- rock-salt sodium bromide (110) surface, 10.6 Å slab: SCAN (remark: doubtful: it includes the strain energy of another functional's geometry) specific surface energy 0.33 J/m^2; vs lab value: NaBr (Fm-3m): surface energy 0.178 J/m² ((001) face, extrapolated to 0 K, cleavage or contact angle)